PET-OMat-S (machine-learned potential) predicts that Nb3Si3C5 (space group Cm) has a lowest zone-center optical phonon frequency (negative if imaginary) of 142.6 1/cm.

DFT-PBEsol gives Mg2CdZnO4 (space group P4/mmm, No. 123) (+3% biaxial strain in the (001) plane, other dimensions held) a lowest zone-center optical phonon frequency (negative if imaginary) of -30.49 1/cm.

MACE-MPA-0 (machine-learned potential) gives ScSn2NbO6 (space group Amm2, No. 38) a lowest zone-center optical phonon frequency (negative if imaginary) of 55.78 1/cm.

PET-OMat-S (machine-learned potential) predicts that Sr3HfMn2O9 (space group P4mm, No. 99) has a lowest zone-center optical phonon frequency (negative if imaginary) of -64.93 1/cm.

DFT-PBEsol gives tetragonal TlSe (space group I4/mcm) a lowest zone-center optical phonon frequency (negative if imaginary) of 16.11 1/cm.

MACE-MPA-0 (machine-learned potential) gives FeNiBi2 (space group Cmmm, No. 65) a lowest zone-center optical phonon frequency (negative if imaginary) of 27.37 1/cm.

MACE-MPA-0 (machine-learned potential) gives TiHf2NbSi8 (space group Pmm2, No. 25) a lowest zone-center optical phonon frequency (negative if imaginary) of 78.51 1/cm.

MACE-MPA-0 (machine-learned potential) gives Hf3Ti2O10 (space group I4/mmm, No. 139) a lowest zone-center optical phonon frequency (negative if imaginary) of -125.4 1/cm.

PET-OMat-S (machine-learned potential) predicts that Ni3HgC (space group Pm-3m, No. 221) has a lowest zone-center optical phonon frequency (negative if imaginary) of 109.8 1/cm.

MACE-MPA-0 (machine-learned potential) predicts that bismuth vanadate (space group Cmmm, No. 65) (remark: doubtful: it relaxed to a cell whose proportions differ from the given one's by over 8%) has a lowest zone-center optical phonon frequency (negative if imaginary) of -54.84 1/cm.

MACE-MPA-0 (machine-learned potential) gives RbLiBi2O6 (space group R3, No. 146) a lowest zone-center optical phonon frequency (negative if imaginary) of 86.39 1/cm.

MACE-MPA-0 (machine-learned potential) gives ZnVO2S (space group P4/mmm, No. 123) a lowest zone-center optical phonon frequency (negative if imaginary) of -171.2 1/cm.